gallium nitride (GaN), Pt_Ga defect, charge +2, spin 1/2, about Cs symmetry, nucleus: Ga with 4 N at 1.93 to 2.02 Å, 3.27 Å from the atom with the most spin, mean of 2 alike by HSE06 → quadrupole coupling eQVzz/h of ⁶⁹Ga 24.7 MHz, field-gradient asymmetry η 0.17, net spin on the atom (in its Voronoi cell) 0.004 electrons, net s spin on the atom (in its PAW sphere) 0.001 electrons, net p spin on the atom (in its PAW sphere) 0.004 electrons, net d spin on the atom (in its PAW sphere) 0.001 electrons
beta-Ga2O3 (C2/m), Ca on Ga's site next to Ti on Ga's site, charge +1, spin 1/2, on the Ga site with 6 O at a mean 2.00 Å and the Ga site with 6 O at a mean 2.00 Å, about C1 symmetry, nucleus: Ga with 4 O at 1.80 to 1.91 Å, 1.91 Å from the atom with the most spin by DD-PBE0 on HSE06 geometries → quadrupole coupling eQVzz/h of ⁶⁹Ga 37.4 MHz, net spin on the atom (in its Voronoi cell) -0.005 electrons